r²SCAN run on Sn3Ge2 in Imma finished: compression modulus = 51 GPa
r²SCAN run on Ga2AlPSb2 in P1, As substituting for P (next to 3 Al and 1 Ga), 1 in 6 finished: unit-cell parameter a = 4.193 Å, lattice constant b = 8.384 Å, unit-cell parameter c = 9.370 Å, doped-site bond distance d_avg, averaged over the 4 nearest neighbours = 2.523 Å, relative change in volume per atom = 0.615 %
GGA-PBEsol run on RhAs in Pnma, (100) surface, 11.2 Å film finished: DOS within ~0.2 eV of EF = 0.645 states/eV per atom
WC run on Co2Pd2Ni5, (100) thin film, thickness: approx. 10 Å, indexing: ordered cell, substitution: Fe for outermost Co finished: DOS within ~0.2 eV of EF = 1.093 states/eV per atom, spin polarization near EF = -70.57 %, maximum site-projected spin moment = 3.286 μB
r²SCAN run on Mn6Co5Ni in Immm, (001) surface, 6.0 Å film finished: surface formation energy = 2.41 J/m²
LDA run on (110)-oriented AgAu3Sn surface in C2/c, t_film = 9.1 Å finished: DOS within ~0.2 eV of EF = 0.262 states/eV per atom
GGA-PBEsol run on Sr2MnTe2F2 in P-4m2 finished: maximum site-projected spin moment = 3.996 μB
MS-B86bl run on (110)-oriented Sn2OFBr surface in Cmme, t_film = 10.3 Å (remark: doubtful: it includes the strain energy of another functional's geometry) finished: surface formation energy = 0.07 J/m²